## Ag2In2GaSn3 (C222), (100) in-plane biaxial strain of +1%
PET-OMat-S (machine-learned potential) results
remark: doubtful: it relaxed to a cell whose proportions differ from the given one's by over 8%
strain energy: 0.638 meV atom⁻¹
mean in-plane stress (negative in compression): 0.393 GPa

## Ag2CuInS4 (I-42m), (001) in-plane biaxial strain of +1.6%
DFT-r2SCAN results
remark: doubtful: the average over energy may be far from the value at the Fermi level itself, and can even change the other way
density of electronic states g(E) within roughly 0.2 eV on either side of the Fermi level: 0.712 states/eV per atom

## MgB4 (Pnma), +2.4% biaxial strain in the (100) plane
PBEsol+D3 results
calculated energy gap: 0.3 eV

## Hf2TiS5Se (P3m1), constrained to the Hf2SnS5Se lattice
r²SCAN+D3(BJ) results
mean nearest-neighbor separation: 2.532 Å
average distance from the Ti site to its 6 nearest neighbors: 2.480 Å